Calculated properties

We ran DFT (PBE) on α-MnS (space group Fm-3m) (remark: not the ground state) and found that its density of states within about 0.4 eV of the Fermi level is 0.539 states/eV per atom, its spin polarisation near the Fermi level is -5.24 % and its largest spin moment on one atom is 4.026 μB. When it is measured, the ordered moment is 5 μB (α, for Mn, 4.2 K). When a neutral vacant hafnium site (site 2 of 5) in ordered Hf2.5Zr0.5AlN (space group Cm) (30-site supercell) is calculated with DFT (PBE), the density of states within about 0.4 eV of the Fermi level is 0.520 states/eV per atom. When substitutional antimony on the tin site (site 1 of 3) in Au2CuSn3 (space group P-3m1) (16.7% Sb substitution) is calculated with optB88-vdW, the density of states within about 0.4 eV of the Fermi level is 0.395 states/eV per atom. When ordered MnGa0.5Al0.5Sn (space group P4mm) is calculated with TPSS, the density of states within about 0.4 eV of the Fermi level is 0.592 states/eV per atom, the spin polarisation near the Fermi level is -8.50 % and the largest spin moment on one atom is 2.773 μB. When EuTiO3 (space group I4/mcm) is calculated with r2SCAN meta-GGA, the density of states within about 0.4 eV of the Fermi level is 0.739 states/eV per atom, the spin polarisation near the Fermi level is 73.96 % and the largest spin moment on one atom is 6.405 μB. When a neutral vacant hafnium site in CHf2Sn MAX phase (32-site supercell) is calculated with DFT (PBE) (remark: doubtful), the density of states within about 0.4 eV of the Fermi level is 0.299 states/eV per atom. We ran r2SCAN meta-GGA on a neutral vacant nitrogen site (site 2 of 2) in CHf4N3 (space group Cmmm) (32-site supercell) and found that its density of states within about 0.4 eV of the Fermi level is 0.267 states/eV per atom. When ZrNb3C4 (space group R-3m) is calculated with DFT (PBEsol), the density of states within about 0.4 eV of the Fermi level is 0.329 states/eV per atom. When a neutral germanium-on-tin antisite defect in ordered Sn0.1Ge0.7Si0.2 (space group Cm) (40-site supercell) is calculated with SCAN, the density of states within about 0.4 eV of the Fermi level is 0.038 states/eV per atom. When B2 AlRh (space group Pm-3m) is calculated with r2SCAN meta-GGA (remark: doubtful), the density of states within about 0.4 eV of the Fermi level is 0.265 states/eV per atom. We ran DFT (PBEsol) on a neutral yttrium-on-lithium antisite defect in AgLiP2Y (space group P2/m) (30-site supercell) and found that its density of states within about 0.4 eV of the Fermi level is 0.348 states/eV per atom. We ran DFT (PBEsol) on Al3GePdPt3 (space group P1) and found that its density of states within about 0.4 eV of the Fermi level is 0.235 states/eV per atom and its energy of mixing from Pd4Al3Ge and Pt4Al3Ge in the R3 structure is -11.06 meV/atom. When LuYB8 (space group Pmc21) is calculated with DFT (PBE), the density of states within about 0.4 eV of the Fermi level is 0.107 states/eV per atom. We ran DFT-LDA on Ca2Pb3Sn2Sb (space group P-4m2) and found that its density of states within about 0.4 eV of the Fermi level is 0.497 states/eV per atom. We ran DFT-LDA on Ni8GeSi7 (space group Cm) and found that its density of states within about 0.4 eV of the Fermi level is 0.294 states/eV per atom. When Au3Cu3Sn2 (space group Amm2) is calculated with DFT (PBE), the density of states within about 0.4 eV of the Fermi level is 0.273 states/eV per atom.